Computed values

4H-silicon carbide, B replacing C neighboring N replacing C (BC–NC), 4H polytype, charge +1, spin 1/2, on the hexagonal site of C and the quasi-cubic site of C, about C1 symmetry, nucleus: C with 4 Si at 1.89 to 1.91 Å, 3.07 Å from the atom with the most spin
functional: DD-PBE0 on HSE06 geometries
A_iso(¹³C): 13.4 MHz
anisotropic ¹³C HFC A_aniso (A∥ = A_iso + 2A_aniso): 10.8 MHz
site spin magnetisation (Voronoi-cell integration): 0.099 electrons